## V_O defect in amorphous InGaZnO4 generated with a cooling rate of 3 K/ps, sample #3, 168 atoms
HISS + transition-state theory with r²SCAN prefactors results
remark: a learned potential made the glass; not checked against measurements
log10 of the defect's diffusivity in cm²/s (at 100 °C, Fermi level at the conduction band minimum, with trapping at charge 0): -25.0
log10 of the defect's diffusivity in cm²/s (at 200 °C, Fermi level at the conduction band minimum, with trapping at charge 0): -19.8
log10 of the defect's diffusivity in cm²/s (at 300 °C, Fermi level at the conduction band minimum, with trapping at charge 0): -16.4
log10 of the defect's diffusivity in cm²/s (at 400 °C, Fermi level at the conduction band minimum, with trapping at charge 0): -14.1